Calculations on an O atom (bonded to 1 In, 2 Ga and 1 Zn; 3.44 Å from the defect) at an O vacancy holding one H (charge +1; as H on metal; the missing O was bonded to 3 In and 1 Ga; nearest metals In at 1.9 Å, In at 2.1 Å, Ga at 2.4 Å, In at 2.4 Å and Ga at 3.3 Å) in InGaZnO₄ (amorphous) with r2SCAN (remark: not checked against measurements; a learned potential made the glass; includes a lasting rearrangement of the glass; without the cell's charged background, about 0.2 eV higher per unit of positive charge; with the core hole its sign may differ) yield an initial-state O 1s core-level shift (CLS) from the mean O binding energy in the defect-free film of 0.36 eV and an initial-state O 1s core-level binding energy shift relative to the same atom in the defect-free structure of 0.04 eV.